Al5P2AsSb2 (R3m), R3m order with 14% unlike pairs / DFT (PBEsol) / relative energy vs. the R3m ordering with 29% heteroatomic pairs: -0.431 meV atom⁻¹
rhombohedral Ca3Nb2O8 (calcium niobium oxide) (R-3m, No. 166) / optB88-vdW / electron effective mass: 0.48 m_0
orthorhombic InCuS (indium copper sulfide) (Pnma, No. 62) / DFT (PBEsol) / cell volume per atom: 19.3 Å^3/atom
monoclinic ZrTaSi3C5 (Cm, No. 8) / DFT (PBEsol) / near-Fermi-level density of states (DOS, window half-width ≈ 0.2 eV): 0.216 states/eV per atom
cubic KTaO3, optimized from Pm-3m input geometry / DFT (r2SCAN) / theoretical electronic band gap: 2.58 eV [experimental value: band gap 3.5 eV (perovskite)]
PtSTe (F-43m) / r2SCAN0 / theoretical smallest direct gap: 2.221 eV
rhombohedral Mn2Co3GaS8 (manganese cobalt gallium sulfide) (R-3m, No. 166) / MACE-MPA-0 (machine-learned potential) (remark: not the ground state) / formation energy: -0.48 eV/atom
rhombohedral WCo4NiSi9 (tungsten cobalt nickel silicide) (R3m, No. 160), under uniaxial strain of -3.6% in the [1-100] direction, other dimensions fixed / DFT (r2SCAN) / near-Fermi-level density of states (DOS, window half-width ≈ 0.4 eV): 0.309 states/eV per atom / E(ε) − E(0): 18.61 meV atom⁻¹ / σ (uniaxial, tension positive): -13.10 GPa
Cd3ZnS2Te2 (R3m), -1% biaxial strain in the (0001) plane / Stillinger-Weber (force field) / E(ε) − E(0): 1.811 meV atom⁻¹ / average of the two in-plane principal stresses (tension taken as positive): -1.061 GPa
orthorhombic VMoB2 (vanadium molybdenum boride) (Amm2, No. 38) / RPA@PBEsol (remark: doubtful: it includes the strain energy of another functional's geometry) / formation energy: -0.70 eV/atom
monoclinic W-Cu compound W5Cu (C2/m, No. 12) / DFT (PBEsol) / formation energy: 0.39 eV/atom
trigonal V-Mo-Cr compound V3Mo2Cr4 (P-3m1, No. 164), +4.5% [1-100]/[11-20] shear strain / DFT (LDA) / near-Fermi-level density of states (DOS, window half-width ≈ 0.2 eV): 0.588 states/eV per atom